bare W(110), reaction MoCl5 → MoCl4* + Cl* at a full inhibitor layer of butyl(dimethylamino)dimethylsilane (bound by SiMe2(nBu)(NMe2) → SiC8H20N* + ½ H2; 2.0 per nm²), less one molecule per cell,, 1.48 nm² cell | rev-vdW-DF2//r²SCAN+rVV10 (remark: not checked against measurements; other bonds change too) | reaction energy to the adsorbed products, relative to the separated reactants -6.34 eV